1. La₈Co₃Pt₂ [C2/m, no. 12]: r²SCAN average La Bader charge 1.06 e, average Co Bader charge -1.53 e, average Pt Bader charge -1.95 e
2. Pt₂CuZn₄ [P2₁/c, no. 14]: r²SCAN average Pt Bader charge -0.98 e, average Cu Bader charge -0.03 e, average Zn Bader charge 0.50 e
3. C₁₈H₃BF₁₂ [Aea2, no. 41]: r2SCAN+rVV10 average C Bader charge 0.31 e, average H Bader charge 0.15 e, average B Bader charge 2.07 e, average F Bader charge -0.68 e
4. Pb2YSbO6 [Fm-3m]: r²SCAN average Pb Bader charge 1.40 e, average Y Bader charge 2.24 e, average Sb Bader charge 3.11 e, average O Bader charge -1.36 e
5. Au₈In₂Ge [Immm, no. 71]: r²SCAN average Au Bader charge -0.28 e, average In Bader charge 0.91 e, average Ge Bader charge 0.43 e
6. BaPt₂Ge [Pmmn, no. 59]: r²SCAN average Ba Bader charge 1.34 e, average Pt Bader charge -0.83 e, average Ge Bader charge 0.33 e
7. Na₂Sc₂ZrSe₆ [C2/m, no. 12]: r2SCAN+rVV10 average Na Bader charge 0.86 e, average Sc Bader charge 1.81 e, average Zr Bader charge 2.09 e, average Se Bader charge -1.24 e
8. ReO2F3 [P21/c]: r2SCAN+rVV10 average Re Bader charge 3.19 e, average O Bader charge -0.67 e, average F Bader charge -0.62 e
9. TmAuGe [P6₃mc, no. 186]: r²SCAN average Tm Bader charge 1.70 e, average Au Bader charge -1.22 e, average Ge Bader charge -0.48 e
10. Ag3Cl8 [C2/m]: r2SCAN+rVV10 average Ag Bader charge 0.83 e, average Cl Bader charge -0.31 e
11. GaCrIrO₆ [P4₂nm, no. 102]: r2SCAN+U average Ga Bader charge 2.04 e, average Cr Bader charge 2.02 e, average Ir Bader charge 2.17 e, average O Bader charge -1.04 e
12. TlP₂IO₈ [C2/m, no. 12]: r²SCAN average Tl Bader charge 0.90 e, average P Bader charge 3.84 e, average I Bader charge 2.82 e, average O Bader charge -1.43 e
13. Ag₄Au₃Sn [Immm, no. 71]: r²SCAN average Ag Bader charge 0.10 e, average Au Bader charge -0.34 e, average Sn Bader charge 0.60 e
14. Na₄BeCl₆ [Cc, no. 9]: r2SCAN+rVV10 average Na Bader charge 0.88 e, average Be Bader charge 1.72 e, average Cl Bader charge -0.88 e
15. Hf₂Co₃Si [P6₃/mmc, no. 194]: r²SCAN average Hf Bader charge 1.48 e, average Co Bader charge -0.85 e, average Si Bader charge -0.41 e
16. Sc10Al3Sb3 [P-62m]: r²SCAN average Sc Bader charge 1.26 e, average Al Bader charge -2.14 e, average Sb Bader charge -2.06 e